Calculated properties

[r²SCAN] amorphous InGaZnO4 (cooled at 270 K/ps), Zn atom (bonded to 4 O; 2.47 Å from the defect) at two interstitial H from a split H2 (charge 0; as one H on metal and a hydroxyl; the metals nearest to either H are Zn at 1.7 Å, In at 2.1 Å, Zn at 2.5 Å, Zn at 2.5 Å and In at 2.7 Å) (remark: such values missed their lab check; a learned potential made the glass): ⁶⁷Zn quadrupole coupling constant (C_Q) = -20.7 MHz, quadrupole asymmetry parameter η = 0.67
[r²SCAN] AlMo3 in Pm-3n, niobium diffusion by exchange with a vacancy, on the Mo sublattice, in a pair with one Mo vacancy: net atomic charge of Nb from Bader analysis, lowest-energy state = 0.64 e, magnetic moment of Nb in the lowest-energy state = 0 μB, ΔV_rel (ground state) = -1.7 Å3, minimum Nb-Mo distance in the ground state = 2.60 Å, minimum Nb-Al distance in the ground state = 2.73 Å
[PBE0-D3(BJ)//ωB97X-D3(BJ)] the product complex of the gas-phase ligand exchange MoCl5 + Al(C2H5)3 → Mo(C2H5)Cl4 + Al(C2H5)2Cl, doublet (remark: not checked against measurements): H − H(separated reactants) at 298 K = -189.0 kJ/mol
[PBEsol on r²SCAN geometries] an extra Be atom in amorphous Cu50Ta50, relaxed from the largest voids, mean over sites (remark: not checked against measurements; a learned potential made the glass): formation energy in the Be-rich limit (bulk Be reference) = -0.14 eV, E_sol at the saddle point of the easiest hop, referenced to bulk Be = 0.56 eV
[r²SCAN on HSE06 geometries] monoclinic zirconia, iridium on the zirconium site, charge -2, spin 1/2, about C1 symmetry, nucleus: O with 1 Ir at 1.93 Å and 2 Zr at 2.03 to 2.14 Å, 1.93 Å from the atom with the most spin (remark: this charge is never the stable one): ¹⁷O quadrupolar coupling constant CQ = -3.21 MHz, spin density integrated over the atom's Voronoi cell = 0.105 electrons
[r²SCAN+rVV10] short-circuited Ir(111)/Pca2_1-HfO2(001)/Ir(111) heterostructure, 8 cation layers, mismatch taken up by straining the fcc Ir, abrupt interfaces, no domain walls, P = 0 taken at cubic fluorite (remark: this method missed its lab check; the electrode is strained by up to 6.4%; includes any change in the interface's bonding): change in electron Schottky barrier height on polarization reversal (P away from minus toward the electrode) = -0.29 eV, eff. screening length = -0.022 Å
[r²SCAN+rVV10] clean (001) face of TiSi2 in the C54 structure, surface Ti atom (bonded to 8 Si, and to C and Co of the adsorbate; 0.1 Å below the adsorbate-free surface's top heavy atom) beside reacted Co(CO)3(NO) (split into C3CoO3 (on Si and Ti), N (on Si and Ti) and O (on Si and Ti)), adsorbed at a surface density of 0.64 × 10¹⁴ per cm² (remark: the thin slab distorts; the surface is metastable, as it has a lower form; other products may be lower): shortest Ti–Si bond = 2.54 Å, maximum Ti–Si bond length = 2.92 Å, d(Ti–C_ads) = 2.74 Å, d(Ti–Co_ads) = 2.77 Å
[transition-state theory on r²SCAN+rVV10] (101) face of α-cristobalite SiO2 carrying 4.9 Si-CH3 per nm², etch step (*O)3Si(CH3) + HF(g) + H2O(g) → (*O)3SiF + CH4(g) + H2O(g) (HF replacing CH3, with H2O as the proton's relay), 1.63 nm² slab model (remark: this method missed its lab check on barriers): log10 of the rate constant in s⁻¹ for reaction from the adsorbed state at 25 °C = -20.5, log10 of the rate constant in s⁻¹ for reaction from the adsorbed state at 250 °C = -7.0, log10 of the rate constant in s⁻¹ for reaction from the adsorbed state at 600 °C = 0.1
[ωB97M-V//ωB97X-D3(BJ)] gaseous Y(NMe2)3, name: tris(dimethylamido)yttrium: N 2p contribution to the orbital from which the electron is removed in vertical ionisation = 74 %, H 1s contribution to the orbital from which the electron is removed in vertical ionisation = 18 %, RMS radius of the orbital vacated by vertical ionization = 1.9 Å
[r²SCAN] Zn4SeS3 in P-43m, interstitial hydrogen, ordered alloy: Bader charge of the H atom in charge state +1 = -0.03 e, Bader charge of the H atom in charge state -1 = -0.53 e
[LAK on r²SCAN geometries] amorphous 1:4:1 indium-gallium-zinc oxide, Ga atom (bonded to 5 O; 2.77 Å from the defect) at interstitial H (charge +1; as a hydroxyl; nearest metals Ga at 2.4 Å, Ga at 2.4 Å, Ga at 2.8 Å, Zn at 3.0 Å and Ga at 3.1 Å) (remark: such values missed their lab check; a learned potential made the glass): ⁷¹Ga quadrupolar coupling constant C_Q = 18.0 MHz
[HSE06 on r²SCAN geometries] a-GaZnO (Ga:Zn = 1:5), O atom (bonded to 4 Zn; 3.04 Å from the defect) at interstitial H (charge -1; as H on metal; nearest metals Zn at 1.7 Å, Zn at 1.7 Å, Zn at 2.2 Å, Zn at 2.8 Å and Zn at 3.4 Å) (remark: such values missed their lab check; a learned potential made the glass; usually not the lowest form at this charge): C_Q (e²qQ/h) of ¹⁷O = 2.19 MHz
[HSE06 + one-dimensional multiphonon theory] zinc-blende GaAs in F-43m, C on As's site next to a vacancy of As, net spin 1 μB at charge +1 and 0 μB at charge 0 (remark: one charge is never the lowest (negative U); one vibration describes it poorly; such values missed their lab check badly, and real capture can be far faster): hole capture cross section by direct multiphonon emission at 300 K for the defect in charge state 0 = 3.2e-18 cm², hole capture cross section by direct multiphonon emission at 150 K for the defect in charge state 0 = 4.8e-21 cm², hole capture cross section by direct multiphonon emission at 450 K for the defect in charge state 0 = 2.5e-17 cm², nonradiative hole capture coefficient at 300 K, direct multiphonon emission, for a centre initially in charge state 0 = 5e-11 cm³/s, activation energy of the hole capture cross section near 300 K for charge state 0 = 0.16 eV
[harmonic transition-state theory on r²SCAN+rVV10//rev-vdW-DF2] surface reaction CH3C(O)2CHC(CH2)O_ads → CH3C(O)2CHC(CH)O_ads + H_ads on single-crystal Ir(100) (remark: the same calculation in rev-vdW-DF2 missed its lab check on barriers): base-10 logarithm of the forward reaction rate constant in s⁻¹ at 200 °C = 7.3, base-10 logarithm of the forward reaction rate constant in s⁻¹ at 300 °C = 8.3, base-10 logarithm of the forward reaction rate constant in s⁻¹ at 400 °C = 9.1, log10 of the reverse rate constant in s⁻¹ at 300 °C, per site at unit coverages = 6.6
[DD-PBE0 on HSE06 geometries] monoclinic hafnium oxide in P21/c, carbon–niobium defect pair (C_O–Nb_Hf), charge -2, spin 1/2, on the O site with 4 Hf at a mean 2.20 Å, about C1 symmetry, nucleus: Hf with 6 O at 2.08 to 2.29 Å and 1 C at 2.17 Å, 3.88 Å from the atom with the most spin: spin density integrated over the atom's Voronoi cell = 0.015 electrons
[r²SCAN] zinc blende ZnS in F-43m, interstitial molybdenum (remark: the spin is unsure; a lower state may be missing): N_unpaired (q = +3) = 3, N_unpaired (q = +2) = 2, N_unpaired (q = +1) = 1, N_unpaired (q = 0) = 0.0, on-site magnetic moment of Mo in the +3 charge state, integrated over the PAW sphere = 2.33 μB, on-site magnetic moment of Mo in the +2 charge state, integrated over the PAW sphere = 1.56 μB
[r²SCAN ΔSCF] hexagonal La2O3 in P-3m1, Ge on La's site next to Ge on La's site, charge -2, on the O site with 4 La at 2.37 to 2.45 Å, atom: O with 1 Ge at 1.83 Å and 2 La at 2.35 to 2.46 Å, part of the defect (remark: such values missed their lab check): O 1s BE shift referenced to the mean over O sites in the pristine host = 0.12 eV, initial-state contribution to the O 1s core-level shift relative to the average over O sites in the perfect crystal = 0.04 eV, final-state contribution to the O 1s core-level shift relative to the average over O sites in the perfect crystal = 0.08 eV
[r²SCAN] bulk GaSb (F-43m) in which 1.56% of the antimony sites are occupied by carbon (impurity density 2.7×10²⁰ cm⁻³), periodically repeated neutral impurities, r2SCAN+rVV10 lattice of the pure host (remark: the same calculation in HSE06 missed its lab check): Δm*_opt/m*_opt due to SOC (undoped host, rigid bands, same p) = 24 %
[r²SCAN+rVV10//rev-vdW-DF2] Hf(MeCp) adsorbed on Hf/N-terminated HfN(100) (remark: the same calculation in rev-vdW-DF2 missed its lab check): formation energy with Hf(s), CH4(g) and H2(g) as reference states = 6.15 eV
[HSE06] α-alumina in R-3c, molybdenum on the aluminum site, spin magnetic moments of 2 and 1 μB in charge states -1 and -2, respectively: transition level ε(2-/-) measured from the VBM = 7.81 eV, transition level ε(2-/-) measured down from the CBM = 0.30 eV
[DD-RSH-CAM] AlSb in F-43m, Ba on Al's site (remark: not converged with the cell's size; spin-orbit coupling matters here, and is left out; this method missed its lab check): transition level ε(0/+) measured from the VBM = 0.41 eV, transition level ε(0/+) measured down from the CBM = 1.38 eV
[PBEsol ΔSCF on r²SCAN+rVV10 geometries] bare β-Si3N4(0001), B atom (in BF2; bonded to 2 F, and to N of the surface) of reacted BF3 (split into BF2 (on N and Si) and F (on Si)), coverage 0.67 per nm² (remark: not checked against measurements; the surface is metastable, as it has a lower form; other products may be lower; less sure, as electrons probably drifted into a level that the hole pulls down): B 1s BE shift from B with 3 bonded F neighbors in BF3 vapor = -2.71 eV
[PBEsol] otherwise clean Si0.75Ge0.25(001)-2×1, band of the bend of SiH bonded to three Si (2 modes per cell) at the reacting site before the step Cl* + H* → HCl(g) (at the two atoms of one dimer (Si-Cl and Si-H)), A_cell = 2.4 nm² (remark: not checked against measurements): integrated IR absorption intensity per cell, polarised along the surface normal = 1.6 km/mol
[B3LYP-D4/C-PCM] aqueous cleavage of the Si-O bond of SiF-O at a corner of the prism Si6O9, on the edge between its two triangles, whose other corners bear H (a cluster model of SiO2) by F⁻, 3 additional explicit water molecules, 1 M etchant, associative mechanism (remark: this method missed its lab check): free energy rise between the two structures that determine the ωB97M-V barrier (25 °C) = 52.8 kJ/mol